Calculated properties

inward diffusion of H at the Ru(10-10) surface, the most weakly bound atom of an adsorbed layer of 14.4 H atoms/nm² (10 per cell), with the others left on the surface, from its most stable site up to 2.15 Å deep to that 2.15 to 4.3 Å deep, no tunneling | RPBE + harmonic transition-state theory on rescaled rev-vdW-DF2 geometries and vibrations (remark: not checked against measurements) | decadic logarithm of the 200 °C rate coefficient in s⁻¹: 5.2 | decadic logarithm of the 300 °C rate coefficient in s⁻¹: 6.6 | decadic logarithm of the 400 °C rate coefficient in s⁻¹: 7.6